Within r²SCAN shifted to the HSE06 gap, YScO3 [Pnma] is found to have a refractive index at 589 nm (along a) of 2.04, a refractive index at 589 nm (along b) of 1.99 and a refractive index at 589 nm (along c) of 2.04. tetragonal Sc$_5$Rh$_4$Au [No. 123] was studied in DFT (r2SCAN), where its wavelength (dip in reflectance) equals 430 nm and its reflectance (dip in reflectance) equals 27 %.